When orthorhombic KH2OCl [Pmma] is calculated with DD-PBE0, the calculated band gap Eg is 9.09 eV.
When orthorhombic Bi2O2S [Pnnm] (under biaxial strain of +0.5% in the (100) plane) is calculated with r2SCAN, the conduction-band effective mass is 0.22 m_0.
We ran r2SCAN+D3(BJ) on monoclinic C8H10N2 [P21/c] (pressurized to 2 GPa) and found that its directionally averaged hole effective mass (harmonic mean) is 1.424 m_0.
When monoclinic Ga2In3PAs4 [Cm] is calculated with SCAN+rVV10, the calculated smallest valence-to-conduction band gap at the same k-point is 0.333 eV.
When CsUZrTe5 [Pmma] (+2.25% shear strain between [001] and [010]) is calculated with PBEsol+SOC (remark: doubtful), the magnetic moment is 0.17 μB/atom.
We ran r2SCAN on tetragonal AgLaSbF [P4/nmm] (uniaxial strain ∥ [001]: -1%) and found that its cell length a is 4.310 Å, its lattice parameter c is 9.182 Å, its ρ is 7.544 g/cm³, its average nearest-neighbor distance ⟨dNN⟩ is 2.738 Å, its shortest Ag–X distance (X in the first shell) is 2.853 Å and its d_max from Ag to its first coordination shell is 3.048 Å.
When rhombohedral Ni9ScMg2 [R-3m] ((0001)-plane biaxial strain: +2%, cell clamped out of plane) is calculated with r2SCAN, the mean density of states in a window of roughly ±0.4 eV centred on EF is 0.917 states/eV per atom, the near-EF spin polarization is -41.93 %, the largest single-site spin moment (m_max) is 0.406 Bohr magnetons, the energy relative to the unstrained structure is 10.44 meV/atom and the direction-averaged in-plane stress σip (positive for tension) is 6.545 GPa.
When tetragonal In2AlMnCa [P4/mmm] is calculated with PBEsol (remark: not the ground state; doubtful), the formation energy from the elements is -0.04 eV/atom.